oxygen vacancy with incorporated hydrogen near the interface of amorphous HfO2 on amorphous SiO2, model 2 (1.0 Å deep in a-HfO2, measured from interface 1) was studied in DFT-HSE06 (remark: one site in one model; the passivant doesn't stay bonded at the defect; its depth differs with its charge; this method missed its lab check), where its isotropic HFCC (177Hf) of the atom with the largest spin population, charge state +2 equals 142.0 MHz.